Simulation summary

Compound & Symmetry & System & Method & Result \\
\hline
In5AlP5As & P3m1 & - & DFT (PBEsol) & minimum optical phonon frequency ω_min at the Γ point (imaginary modes negative) 32.85 cm^-1; average lattice thermal conductivity at 300 K 21.07 W/m-K; lattice contribution to the thermal conductivity normal to the c axis at 300 K 24.46 W/m-K; orientation-averaged phonon thermal conductivity at 300 K for isotopically pure material 21.14 W/m-K \\
Mg-Pd-Al compound Mg2Pd2Al & Immm, No. 71 & +1.5% uniaxial strain along [001] & HSEsol & minimum optical phonon frequency ω_min at the Γ point (imaginary modes negative) 80.41 cm^-1 \\
calcium mercury fluoride Ca2HgF6 & Immm, No. 71 & +2.4% biaxial strain in the (001) plane & DFT (PBEsol) & minimum optical phonon frequency ω_min at the Γ point (imaginary modes negative) 83.27 cm^-1; mean clamped-ion dielectric constant 2.722; direction-averaged n(0) 1.650 \\
magnesium cadmium selenide MgCd4Se5 & R3m, No. 160 & -2.4% biaxial strain in the (0001) plane & HSE06 hybrid DFT & minimum optical phonon frequency ω_min at the Γ point (imaginary modes negative) 24.68 cm^-1 \\
Ta-Nb-Au compound TaNb2Au6 & R-3m, No. 166 & - & r2SCAN meta-GGA & minimum optical phonon frequency ω_min at the Γ point (imaginary modes negative) 51.46 cm^-1 \\
zirconium tantalum molybdenum silicide ZrTa2MoSi2 & Cm, No. 8 & - & MACE-MPA-0 (machine-learned potential) & minimum optical phonon frequency ω_min at the Γ point (imaginary modes negative) 72.50 cm^-1 \\
InAl4P3As2 & Imm2, No. 44 & -2.4% biaxial strain in the (001) plane & DFT (PBEsol) & minimum optical phonon frequency ω_min at the Γ point (imaginary modes negative) 59.81 cm^-1 \\
Ta3Nb2 & R-3m & on the lattice of Ta3Mo2 & DFT (PBEsol) & minimum optical phonon frequency ω_min at the Γ point (imaginary modes negative) 123.5 cm^-1 \\